Relaxed structures from a DFT study of the reaction Ge-H* + ZnEt2 → Ge-ZnEt* + C2H6 (ligand exchange on a hydrogen-ended surface) on Ge(111), with one H on each top Ge atom

They can include metastable forms and reference structures, such as a clean host or a free molecule. Learned potentials proposed many of the starting structures, and made any amorphous part.

A slab (C4Ge54H28Zn), relaxed in r2SCAN+rVV10 with the first 27 atoms held:
87
Lattice="11.9997 0 0 -5.9999 10.3921 0 0 0 27.5" pbc="T T F"
H 0 0 6
H 4 0 6
H 8 0 6
H -2 3.464 6
H 2 3.464 6
H 6 3.464 6
H -4 6.928 6
H 0 6.928 6
H 4 6.928 6
Ge 0 0 7.541
Ge 4 0 7.541
Ge 8 0 7.541
Ge -2 3.464 7.541
Ge 2 3.464 7.541
Ge 6 3.464 7.541
Ge -4 6.928 7.541
Ge 0 6.928 7.541
Ge 4 6.928 7.541
Ge 0 2.309 8.358
Ge 4 2.309 8.358
Ge 8 2.309 8.358
Ge -2 5.773 8.358
Ge 2 5.773 8.358
Ge 6 5.773 8.358
Ge -4 9.237 8.358
Ge 0 9.237 8.358
Ge 4 9.237 8.358
Ge 0.003 2.308 10.794
Ge 4.002 2.307 10.794
Ge 8.002 2.31 10.795
Ge -1.998 5.771 10.797
Ge 2.001 5.767 10.795
Ge 6.001 5.771 10.798
Ge -3.999 9.234 10.796
Ge 0.002 9.237 10.79
Ge 4.003 9.236 10.789
Ge 2.003 1.151 11.612
Ge 6.004 1.152 11.609
Ge 10.003 1.151 11.605
Ge 0.002 4.614 11.619
Ge 4.004 4.613 11.615
Ge 8.003 4.618 11.622
Ge -1.994 8.081 11.61
Ge 2.003 8.081 11.594
Ge 6 8.08 11.615
Ge 6.007 1.15 14.048
Ge 10.001 1.147 14.041
Ge 2.004 8.08 14.025
Ge 2.004 1.15 14.052
Ge 0.004 4.613 14.062
Ge 4.004 4.612 14.057
Ge 8.006 4.613 14.069
Ge -1.983 8.083 14.05
Ge 5.991 8.083 14.058
Ge 0.002 0.001 14.836
Ge 10.006 3.447 14.839
Ge 2.006 3.456 14.841
Ge 6.005 3.454 14.842
Ge -3.992 6.939 14.813
Ge 0.019 6.926 14.829
Ge 3.99 6.923 14.828
Ge -1.993 10.39 14.835
Ge 2.007 10.381 14.826
H 0 0.01 16.378
H 6.008 3.426 16.383
H 10.004 3.404 16.379
H 2.01 3.452 16.383
H 0.061 6.949 16.365
H 3.948 6.929 16.365
H -3.981 6.969 16.366
H -1.99 10.388 16.377
H 2.013 10.37 16.368
H -1.645 5.547 17.406
H 5.654 5.585 17.544
H 5.996 8.094 17.696
H -1.747 7.996 18.054
Zn 8.033 5.867 18.323
C -2.031 5.851 18.385
C 6.108 6.037 18.433
C 5.673 7.502 18.558
H 4.585 7.609 18.623
C -1.459 7.221 18.771
H -0.365 7.215 18.81
H -1.689 5.085 19.089
H 5.736 5.458 19.285
H 6.095 7.979 19.446
H -1.812 7.548 19.752

A slab (C4Ge54H28Zn), relaxed in r2SCAN+rVV10 with the first 27 atoms held:
87
Lattice="11.9997 0 0 -5.9999 10.3921 0 0 0 27.5" pbc="T T F"
H 0 0 6
H 4 0 6
H 8 0 6
H -2 3.464 6
H 2 3.464 6
H 6 3.464 6
H -4 6.928 6
H 0 6.928 6
H 4 6.928 6
Ge 0 0 7.541
Ge 4 0 7.541
Ge 8 0 7.541
Ge -2 3.464 7.541
Ge 2 3.464 7.541
Ge 6 3.464 7.541
Ge -4 6.928 7.541
Ge 0 6.928 7.541
Ge 4 6.928 7.541
Ge 0 2.309 8.358
Ge 4 2.309 8.358
Ge 8 2.309 8.358
Ge -2 5.773 8.358
Ge 2 5.773 8.358
Ge 6 5.773 8.358
Ge -4 9.237 8.358
Ge 0 9.237 8.358
Ge 4 9.237 8.358
Ge 0.003 2.307 10.794
Ge 4 2.306 10.793
Ge 8.001 2.309 10.791
Ge -2 5.77 10.796
Ge 2.001 5.773 10.792
Ge 6.003 5.773 10.797
Ge -4 9.235 10.797
Ge 0.004 9.235 10.793
Ge 4.003 9.234 10.795
Ge 2.003 1.151 11.616
Ge 6.004 1.151 11.604
Ge 10.001 1.152 11.601
Ge 0.004 4.617 11.609
Ge 4.001 4.617 11.603
Ge 8.002 4.614 11.619
Ge -1.995 8.081 11.609
Ge 2.004 8.08 11.614
Ge 6.003 8.08 11.624
Ge 6.005 1.15 14.04
Ge 10.001 1.151 14.035
Ge 0.005 4.615 14.047
Ge 4 4.614 14.039
Ge -1.986 8.085 14.049
Ge 2.003 1.15 14.057
Ge 8.004 4.604 14.064
Ge 2.006 8.081 14.056
Ge 6.001 8.083 14.071
Ge -0.004 0.006 14.836
Ge 4.01 0.001 14.834
Ge 8.006 0.001 14.832
Ge -1.985 3.452 14.834
Ge 2.006 3.461 14.833
Ge 5.992 3.454 14.828
Ge -3.984 6.922 14.817
Ge 0.008 6.921 14.835
Ge 4.003 6.916 14.839
H 4.036 0.007 16.374
H 8.011 0.009 16.374
H 11.965 0.037 16.373
H -1.961 3.433 16.374
H 5.955 3.435 16.366
H 2.013 3.467 16.374
H -3.965 6.908 16.37
H 0.004 6.919 16.378
H 3.994 6.896 16.382
H 7.945 4.222 17.404
H -3.846 9.151 17.49
H 5.755 8.351 17.696
C 7.825 4.563 18.438
Zn 7.13 6.368 18.402
C -4.401 9.227 18.43
C 6.476 8.187 18.506
H -4.779 10.253 18.491
H 5.972 3.467 18.833
H 8.843 4.606 18.847
H 7.425 2.549 19.204
C 6.987 3.552 19.229
H -3.675 9.104 19.237
H 5.91 8.313 19.436
H 6.895 3.837 20.279

A slab (C4Ge54H28Zn), relaxed in r2SCAN+rVV10 with the first 27 atoms held:
87
Lattice="11.9997 0 0 -5.9999 10.3921 0 0 0 27.5" pbc="T T F"
H 0 0 6
H 4 0 6
H 8 0 6
H -2 3.464 6
H 2 3.464 6
H 6 3.464 6
H -4 6.928 6
H 0 6.928 6
H 4 6.928 6
Ge 0 0 7.541
Ge 4 0 7.541
Ge 8 0 7.541
Ge -2 3.464 7.541
Ge 2 3.464 7.541
Ge 6 3.464 7.541
Ge -4 6.928 7.541
Ge 0 6.928 7.541
Ge 4 6.928 7.541
Ge 0 2.309 8.358
Ge 4 2.309 8.358
Ge 8 2.309 8.358
Ge -2 5.773 8.358
Ge 2 5.773 8.358
Ge 6 5.773 8.358
Ge -4 9.237 8.358
Ge 0 9.237 8.358
Ge 4 9.237 8.358
Ge 0.007 2.31 10.796
Ge 4 2.308 10.795
Ge 8.002 2.309 10.787
Ge -1.995 5.774 10.797
Ge 2.001 5.771 10.795
Ge 6.001 5.773 10.795
Ge -3.996 9.238 10.798
Ge 0 9.235 10.794
Ge 4.005 9.236 10.789
Ge 2.005 1.152 11.625
Ge 6.005 1.154 11.599
Ge 10.003 1.154 11.594
Ge 0.004 4.618 11.622
Ge 4.003 4.617 11.613
Ge 8.004 4.615 11.604
Ge -1.998 8.081 11.625
Ge 2.007 8.082 11.601
Ge 6.004 8.083 11.614
Ge 6.011 1.154 14.033
Ge 10.003 1.154 14.025
Ge 8.007 4.606 14.041
Ge 2.01 8.085 14.035
Ge 2.007 1.151 14.071
Ge 0.006 4.616 14.067
Ge 4.004 4.615 14.054
Ge -1.991 8.083 14.073
Ge 5.999 8.088 14.056
Ge 4.023 0.006 14.84
Ge 8.01 0 14.818
Ge 11.992 0.007 14.834
Ge 10.005 3.45 14.831
Ge 2.009 3.462 14.85
Ge 6.007 3.458 14.828
Ge 0.022 6.932 14.834
Ge 4.003 6.925 14.832
Ge 7.997 6.913 14.818
H 4.086 0.031 16.377
H 8.015 0.001 16.36
H 11.944 0.025 16.372
H 9.992 3.412 16.371
H 2.014 3.464 16.392
H 6.017 3.451 16.37
H 3.995 6.928 16.375
H 7.978 6.87 16.37
H 0.069 6.961 16.372
H -3.965 9.483 17.153
H -1.623 5.577 17.395
C -3.943 9.165 18.202
Zn -2.886 7.544 18.269
C -1.843 5.92 18.412
H -4.979 8.888 18.435
H -2.492 5.147 18.842
H 0.135 6.77 18.803
H 3.528 0.245 18.873
H 1.867 0.818 18.958
C -3.497 10.328 19.09
H -0.003 5.074 19.248
C -0.546 6.025 19.221
H -3.532 10.064 20.149
H -0.738 6.315 20.257

A slab (C4Ge54H28Zn), relaxed in r2SCAN+rVV10 with the first 27 atoms held:
87
Lattice="11.9997 0 0 -5.9999 10.3921 0 0 0 27.5" pbc="T T F"
H 0 0 6
H 4 0 6
H 8 0 6
H -2 3.464 6
H 2 3.464 6
H 6 3.464 6
H -4 6.928 6
H 0 6.928 6
H 4 6.928 6
Ge 0 0 7.541
Ge 4 0 7.541
Ge 8 0 7.541
Ge -2 3.464 7.541
Ge 2 3.464 7.541
Ge 6 3.464 7.541
Ge -4 6.928 7.541
Ge 0 6.928 7.541
Ge 4 6.928 7.541
Ge 0 2.309 8.358
Ge 4 2.309 8.358
Ge 8 2.309 8.358
Ge -2 5.773 8.358
Ge 2 5.773 8.358
Ge 6 5.773 8.358
Ge -4 9.237 8.358
Ge 0 9.237 8.358
Ge 4 9.237 8.358
Ge 0.004 2.309 10.794
Ge 4.002 2.308 10.794
Ge 8 2.308 10.79
Ge -1.998 5.771 10.797
Ge 2.002 5.772 10.794
Ge 6.002 5.772 10.796
Ge -3.999 9.236 10.797
Ge 0 9.235 10.795
Ge 4.001 9.234 10.79
Ge 2.005 1.153 11.613
Ge 6.003 1.152 11.608
Ge 10.001 1.151 11.593
Ge 0.005 4.618 11.614
Ge 4.003 4.616 11.611
Ge 8.003 4.614 11.613
Ge -1.999 8.079 11.619
Ge 2.003 8.081 11.607
Ge 6.001 8.082 11.614
Ge 6.006 1.149 14.046
Ge 10.003 1.15 14.024
Ge 2.003 8.082 14.046
Ge 2.005 1.153 14.054
Ge 0.007 4.616 14.055
Ge 4.004 4.615 14.05
Ge 8.006 4.602 14.055
Ge -1.995 8.079 14.064
Ge 5.993 8.088 14.056
Ge -0.002 0.009 14.827
Ge 4.009 -0.001 14.837
Ge 8.011 -0.001 14.826
Ge -1.986 3.447 14.826
Ge 2.007 3.461 14.838
Ge 6.002 3.455 14.835
Ge 0.011 6.926 14.839
Ge 3.999 6.923 14.834
Ge 7.993 6.917 14.813
H 4.034 0.01 16.378
H 8.023 0.003 16.368
H 11.97 0.043 16.363
H 5.999 3.45 16.377
H 10.03 3.402 16.361
H 2.009 3.459 16.38
H 0.035 6.94 16.38
H 3.994 6.918 16.376
H 7.978 6.905 16.368
H -1.657 5.551 17.537
H -4.021 9.627 17.549
H 8.052 4.487 17.79
H 5.926 8.147 17.753
Zn -3.149 7.405 18.364
C -2.246 5.695 18.45
C -4.197 9.032 18.452
C 8.761 4.539 18.622
C 6.306 8.729 18.599
H 9.261 3.565 18.674
H 5.7 9.64 18.653
H -1.524 5.698 19.274
H -3.854 9.649 19.289
H 8.171 4.642 19.536
H 6.094 8.152 19.502

A slab (C2Ge54H22Zn), relaxed in r2SCAN+rVV10 with the first 27 atoms held:
79
Lattice="11.9997 0 0 -5.9999 10.3921 0 0 0 27.5" pbc="T T F"
H 0 0 6
H 4 0 6
H 8 0 6
H -2 3.464 6
H 2 3.464 6
H 6 3.464 6
H -4 6.928 6
H 0 6.928 6
H 4 6.928 6
Ge 0 0 7.541
Ge 4 0 7.541
Ge 8 0 7.541
Ge -2 3.464 7.541
Ge 2 3.464 7.541
Ge 6 3.464 7.541
Ge -4 6.928 7.541
Ge 0 6.928 7.541
Ge 4 6.928 7.541
Ge 0 2.309 8.358
Ge 4 2.309 8.358
Ge 8 2.309 8.358
Ge -2 5.773 8.358
Ge 2 5.773 8.358
Ge 6 5.773 8.358
Ge -4 9.237 8.358
Ge 0 9.237 8.358
Ge 4 9.237 8.358
Ge 0.001 2.308 10.796
Ge 4.002 2.308 10.795
Ge 8.002 2.31 10.797
Ge -1.998 5.771 10.791
Ge 2.001 5.771 10.795
Ge 6.002 5.772 10.794
Ge -3.999 9.236 10.792
Ge 0.006 9.238 10.792
Ge 4.004 9.234 10.798
Ge 2.003 1.152 11.612
Ge 6.004 1.153 11.614
Ge 10.003 1.152 11.615
Ge 0.002 4.617 11.613
Ge 4.003 4.616 11.613
Ge 8.003 4.619 11.613
Ge -1.994 8.082 11.591
Ge 2.004 8.08 11.614
Ge 6.007 8.078 11.617
Ge -2.026 8.063 14.021
Ge 6.002 1.149 14.055
Ge 2.004 1.15 14.053
Ge 10.004 1.15 14.057
Ge 0.002 4.616 14.054
Ge 4.004 4.615 14.054
Ge 8.003 4.636 14.054
Ge 2.001 8.077 14.057
Ge 6.022 8.069 14.06
Ge 2.004 3.46 14.835
Ge 6.01 3.462 14.832
Ge 9.998 3.464 14.831
Ge -0.015 6.932 14.821
Ge 4.01 6.925 14.834
Ge -5.993 10.381 14.834
Ge -1.997 10.369 14.819
Ge 2.004 10.387 14.838
Ge -3.997 6.921 14.928
H -1.999 3.473 16.376
H 2.007 3.458 16.378
H 6.012 3.465 16.376
H -0.04 6.934 16.368
H 4.013 6.919 16.378
H -2.005 10.346 16.365
H -5.983 10.379 16.379
H 2.006 10.386 16.381
Zn -3.577 7.088 17.251
H -1.269 8.57 18.677
H -2.716 9.495 19.043
C -3.025 7.331 19.092
C -2.169 8.585 19.296
H -2.47 6.434 19.387
H -3.917 7.362 19.724
H -1.842 8.683 20.336

A slab (C2Ge54H22Zn), relaxed in r2SCAN+rVV10 with the first 27 atoms held:
79
Lattice="11.9997 0 0 -5.9999 10.3921 0 0 0 27.5" pbc="T T F"
H 0 0 6
H 4 0 6
H 8 0 6
H -2 3.464 6
H 2 3.464 6
H 6 3.464 6
H -4 6.928 6
H 0 6.928 6
H 4 6.928 6
Ge 0 0 7.541
Ge 4 0 7.541
Ge 8 0 7.541
Ge -2 3.464 7.541
Ge 2 3.464 7.541
Ge 6 3.464 7.541
Ge -4 6.928 7.541
Ge 0 6.928 7.541
Ge 4 6.928 7.541
Ge 0 2.309 8.358
Ge 4 2.309 8.358
Ge 8 2.309 8.358
Ge -2 5.773 8.358
Ge 2 5.773 8.358
Ge 6 5.773 8.358
Ge -4 9.237 8.358
Ge 0 9.237 8.358
Ge 4 9.237 8.358
Ge 0.002 2.309 10.795
Ge 4.002 2.309 10.794
Ge 8.003 2.308 10.794
Ge -1.997 5.772 10.791
Ge 2.003 5.773 10.795
Ge 6.003 5.773 10.793
Ge -3.998 9.237 10.792
Ge 0.004 9.238 10.793
Ge 4.005 9.235 10.797
Ge 2.004 1.153 11.611
Ge 6.004 1.154 11.611
Ge 10.004 1.153 11.613
Ge 0.004 4.618 11.612
Ge 4.005 4.618 11.611
Ge 8.004 4.618 11.605
Ge -1.996 8.081 11.598
Ge 2.004 8.081 11.614
Ge 6.008 8.079 11.615
Ge 8.004 4.644 14.041
Ge -2.018 8.068 14.032
Ge 2.007 1.152 14.052
Ge 6.006 1.153 14.052
Ge 10.007 1.154 14.055
Ge 0.005 4.618 14.053
Ge 4.007 4.617 14.051
Ge 2.004 8.079 14.056
Ge 6.023 8.071 14.057
Ge -2.003 3.47 14.825
Ge 2.008 3.461 14.833
Ge 6.016 3.467 14.824
Ge -0.008 6.931 14.825
Ge 4.012 6.927 14.831
Ge -5.991 10.384 14.832
Ge -1.993 10.376 14.822
Ge 2.007 10.39 14.834
Ge -3.993 6.927 14.923
H -2.005 3.483 16.371
H 2.01 3.46 16.375
H 6.023 3.475 16.369
H -0.028 6.929 16.371
H 4.018 6.921 16.375
H -5.982 10.382 16.377
H -1.997 10.36 16.368
H 2.007 10.39 16.377
Zn -3.723 6.844 17.274
H -1.181 6.412 19.011
H -2.087 4.909 19.065
C -3.345 6.696 19.167
C -2.052 5.928 19.457
H 7.799 6.206 19.642
H -3.298 7.706 19.586
H -1.863 5.852 20.533

A slab (C2Ge54H22Zn), relaxed in r2SCAN+rVV10 with the first 27 atoms held:
79
Lattice="11.9997 0 0 -5.9999 10.3921 0 0 0 27.5" pbc="T T F"
H 0 0 6
H 4 0 6
H 8 0 6
H -2 3.464 6
H 2 3.464 6
H 6 3.464 6
H -4 6.928 6
H 0 6.928 6
H 4 6.928 6
Ge 0 0 7.541
Ge 4 0 7.541
Ge 8 0 7.541
Ge -2 3.464 7.541
Ge 2 3.464 7.541
Ge 6 3.464 7.541
Ge -4 6.928 7.541
Ge 0 6.928 7.541
Ge 4 6.928 7.541
Ge 0 2.309 8.358
Ge 4 2.309 8.358
Ge 8 2.309 8.358
Ge -2 5.773 8.358
Ge 2 5.773 8.358
Ge 6 5.773 8.358
Ge -4 9.237 8.358
Ge 0 9.237 8.358
Ge 4 9.237 8.358
Ge 0.002 2.308 10.795
Ge 4.002 2.308 10.795
Ge 8.002 2.306 10.794
Ge -1.997 5.773 10.793
Ge 2.002 5.772 10.795
Ge 6.002 5.772 10.791
Ge -3.996 9.236 10.793
Ge -0.001 9.234 10.798
Ge 4.001 9.237 10.794
Ge 2.004 1.152 11.612
Ge 6.003 1.152 11.613
Ge 10.004 1.152 11.613
Ge 0.003 4.617 11.612
Ge 4.004 4.617 11.612
Ge 8.004 4.616 11.601
Ge -2 8.078 11.618
Ge 2.004 8.081 11.614
Ge 6.004 8.081 11.601
Ge 8.006 4.644 14.035
Ge 6.031 8.067 14.036
Ge 2.005 1.152 14.053
Ge 6.007 1.153 14.055
Ge 10.008 1.153 14.055
Ge 0.005 4.617 14.053
Ge 4.007 4.616 14.053
Ge -2.01 8.071 14.062
Ge 2.008 8.079 14.056
Ge 2.007 3.461 14.834
Ge 6.019 3.469 14.823
Ge 9.996 3.468 14.824
Ge 0.003 6.927 14.833
Ge 4.022 6.929 14.823
Ge -5.991 10.376 14.826
Ge -1.993 10.385 14.832
Ge 2.009 10.389 14.835
Ge -3.991 6.925 14.925
H -2.009 3.479 16.369
H 2.01 3.461 16.377
H 6.028 3.484 16.37
H 0.003 6.92 16.378
H 4.042 6.926 16.37
H -5.983 10.362 16.371
H -1.996 10.385 16.377
H 2.012 10.388 16.378
Zn 7.729 6.76 17.27
H 5.187 6.122 18.921
H 6.177 4.673 18.969
C 7.325 6.526 19.15
C 6.071 5.677 19.384
H 8.195 6.071 19.634
H 7.209 7.518 19.597
H 5.854 5.565 20.45

A slab (C2Ge54H22Zn), relaxed in r2SCAN+rVV10 with the first 27 atoms held:
79
Lattice="11.9997 0 0 -5.9999 10.3921 0 0 0 27.5" pbc="T T F"
H 0 0 6
H 4 0 6
H 8 0 6
H -2 3.464 6
H 2 3.464 6
H 6 3.464 6
H -4 6.928 6
H 0 6.928 6
H 4 6.928 6
Ge 0 0 7.541
Ge 4 0 7.541
Ge 8 0 7.541
Ge -2 3.464 7.541
Ge 2 3.464 7.541
Ge 6 3.464 7.541
Ge -4 6.928 7.541
Ge 0 6.928 7.541
Ge 4 6.928 7.541
Ge 0 2.309 8.358
Ge 4 2.309 8.358
Ge 8 2.309 8.358
Ge -2 5.773 8.358
Ge 2 5.773 8.358
Ge 6 5.773 8.358
Ge -4 9.237 8.358
Ge 0 9.237 8.358
Ge 4 9.237 8.358
Ge 0.001 2.307 10.795
Ge 4.002 2.307 10.795
Ge 8.001 2.303 10.793
Ge -1.998 5.772 10.792
Ge 2.001 5.771 10.795
Ge 6.001 5.772 10.792
Ge -3.998 9.235 10.794
Ge 0 9.233 10.797
Ge 4.003 9.234 10.796
Ge 2.003 1.151 11.612
Ge 6.003 1.15 11.613
Ge 10.003 1.151 11.614
Ge 0.002 4.616 11.612
Ge 4.003 4.616 11.612
Ge 8.003 4.614 11.595
Ge -2 8.078 11.616
Ge 2.003 8.079 11.614
Ge 6.006 8.079 11.611
Ge 8.004 4.647 14.027
Ge 2.004 1.15 14.052
Ge 6.005 1.152 14.054
Ge 10.004 1.153 14.057
Ge 0.003 4.615 14.053
Ge 4.006 4.614 14.053
Ge -2.011 8.07 14.058
Ge 2.006 8.077 14.055
Ge 6.027 8.067 14.051
Ge 2.005 3.458 14.834
Ge 6.02 3.469 14.821
Ge 9.991 3.47 14.823
Ge 0.001 6.925 14.832
Ge 4.016 6.925 14.829
Ge -5.993 10.38 14.83
Ge -1.994 10.383 14.832
Ge 2.006 10.386 14.836
Ge -3.991 6.925 14.927
H 2.008 3.457 16.377
H 6.034 3.484 16.367
H 9.98 3.487 16.37
H -0.003 6.918 16.377
H 4.026 6.919 16.375
H -5.986 10.375 16.374
H -1.997 10.383 16.376
H 2.007 10.386 16.378
Zn 7.915 6.589 17.268
H 7.674 3.965 18.926
H 6.096 4.734 18.971
C 7.762 6.14 19.146
C 7.106 4.777 19.385
H -3.235 6.168 19.584
H 7.191 6.936 19.635
H 7.026 4.553 20.453
